{"formula": "La3Rh2Cu2Si4", "sg": "Immm", "xc": "r2SCAN", "elastic constant (C44) [GPa]": 67.8, "elastic constant (C55) [GPa]": 66.2, "elastic constant (C66) [GPa]": 82.0}
{"formula": "Rh5Zn", "sg": "Cmmm", "xc": "r2SCAN", "unscreened plasma energy of free electrons [eV]": 4.86, "least unscreened plasma energy over polarisations [eV]": 3.91, "lowest plasmon [eV]": 22.20, "plasmonic quality −ε1/ε2 at 633 nm": 0.80, "sunlight absorbed by an opaque piece [%]": 22, "daylight through a 10 nm film [%]": 12}
{"formula": "CaLa5Ga3", "sg": "P63/mcm", "xc": "r2SCAN", "electrons per atom (filled shells, La 5d)": 2.3, "band centre from the Fermi level (filled shells, La 5d) [eV]": -1.41, "electrons per atom (filled shells, La 4f)": 0.1, "band centre from the Fermi level (filled shells, La 4f) [eV]": -0.88, "electrons per atom (filled shells, Ga 4s)": 1.2, "band centre from the Fermi level (filled shells, Ga 4s) [eV]": -5.75}
{"formula": "ZrWO4", "sg": "I41/amd", "xc": "r2SCAN+U", "effective density of valence states at 300 K [per cm³]": 4.1e+20, "distance to the next valence band of its spin [eV]": 0.00, "distance to the valence top of the other spin [eV]": 1.16}
{"formula": "Rb4Ac3PuO8", "sg": "R-3m", "xc": "r2SCAN+U", "energy above hull [meV/atom]": 8, "density [g/cm³]": 7.00}
{"formula": "Ca3Ni4Ge4", "sg": "I-43m", "xc": "r2SCAN", "states at the Fermi level [per eV per atom]": 0.69}
{"formula": "Y3Co2Si7", "sg": "Cmmm", "xc": "r2SCAN", "colour CIELAB (L*)": 79, "colour CIELAB (a*)": -2, "colour CIELAB (b*)": 3, "colour CIELAB (C*)": 4}
{"formula": "Ca3Ti2Si3O12 garnet", "xc": "r2SCAN+U", "distance to the next valence band of its spin [eV]": 0.00}
{"formula": "Pd2Pt4Bi", "sg": "C2/m", "xc": "r2SCAN", "absorption of a small sphere in water (400 to 700 nm) [μm²/μm³]": 15, "absorption of a small sphere in water (700 to 1350 nm) [μm²/μm³]": 3.3}
{"formula": "La4Sn2Bi", "sg": "I-42d", "xc": "r2SCAN", "net spin moment (with spin-orbit coupling) [μB per formula unit]": 0.70}
{"formula": "RbIn2Sn2Br7", "sg": "Imm2", "xc": "HSE06", "calculated band gap [eV]": 1.93}
{"formula": "KTlFeBr5", "sg": "C2/c", "xc": "HSE06", "sizes of the largest moments within atomic spheres (Fe) [μB]": 3.91, "sizes of the largest moments within atomic spheres (Br) [μB]": 0.14}
{"formula": "K2AgCl2F2", "sg": "Cmce", "xc": "r2SCAN", "mean Bader basin volume (K) [Å³]": 20.2, "mean Bader basin volume (Ag) [Å³]": 15.1, "mean Bader basin volume (Cl) [Å³]": 34.4, "mean Bader basin volume (F) [Å³]": 14.7}
{"formula": "V2Ga5", "sg": "P4/mbm", "xc": "r2SCAN", "elastic constant (C11) [GPa]": 211, "elastic constant (C12) [GPa]": 67.0, "elastic constant (C13) [GPa]": 42.6, "elastic constant (C33) [GPa]": 238, "elastic constant (C44) [GPa]": 89.8, "elastic constant (C66) [GPa]": 75.8}
{"formula": "NiAu14Sn", "sg": "Amm2", "xc": "r2SCAN", "volume [Å³ per atom]": 17.4}
{"formula": "Y2Ag4Zn3", "sg": "Fmmm", "xc": "r2SCAN", "width of hyperbolic range [eV]": 0.00, "mean interband ε2 from 800 to 2500 nm": 40}